Simulation summary

GaAs(110) + 17.7 Cl/nm² (adsorbed on the bare surface), 1.35 nm² cell / r2SCAN+rVV10 (remark: a rebuilt layer, which a real surface needn't reach; from a provisional projection) / average ICOHP of uncleaved gallium–arsenic back bonds before the surface is modified (raised surface Ga with 3 added Cl attached) -5.55 eV / bond-averaged ICOHP after modification between a lifted surface Ga bound to 3 added Cl and the As neighbours to which it is still back-bonded -5.10 eV